| crystal | symmetry | method | result |
|---|---|---|---|
| YPd₂GeSi | I4mm | DFT-r2SCAN | ε_1 at 633 nm -5.0; dielectric loss factor ε″ at 633 nm wavelength 11 |
| MgHfRh₂ | P4/mmm | DFT-r2SCAN | L* (CIELAB colour) 76; CIE a* 3; b* 12; CIE 1976 a,b chroma 12 |
| Ca3In2(SeO3)6 | R-3c | DFT-r2SCAN | heat of formation -1.65 eV/atom |
| CaNi5Cu7 | Imm2 | DFT-r2SCAN | stiffness matrix element C11 254 GPa; stiffness matrix element C12 99.9 GPa; stiffness matrix element C13 95.0 GPa; stiffness matrix element C22 266 GPa; stiffness matrix element C23 65.7 GPa; stiffness matrix element C33 265 GPa |
| Ag3Zn2In2 | P-1 | DFT-r2SCAN | heat of formation 0.04 eV/atom |
| MnTa₄C₂S₄ | P2/m | DFT-r2SCAN | B_0 123 GPa |
| (NH₄)₂B₁₂H₁₂ | Fm-3 | r²SCAN+rVV10 | d_NN(N–H) 1.02 Å; d_NN(H–B) 1.20 Å |
| SrCa₂Mg₂ | P2₁/m | DFT-r2SCAN | stiffness matrix element C44 2.6 GPa; stiffness matrix element C55 19.0 GPa; stiffness matrix element C66 18.9 GPa; stiffness matrix element C15 0.1 GPa; stiffness matrix element C25 0.0 GPa; stiffness matrix element C35 -0.2 GPa |